DFT results

According to LDA, Ni2FeCo in I-4m2 has a lowest optical phonon at the zone centre (negative if imaginary) of 221.0 cm⁻¹.

At the SCAN+rVV10 level, FeCuAl in P4/nmm (udud magnetic order) shows a magnetic moment of 0.00 μB/atom.

At the B3LYP level, SO4 in C2/c shows a largest spin moment on one atom of 0.458 μB.

At the HSE06 level, CrMoRu6 in P-6m2 (uniaxial strain ε = +1% along [11-20]) (remark: doubtful: the cell isn't fully relaxed) shows a calculated band gap of 0.00 eV.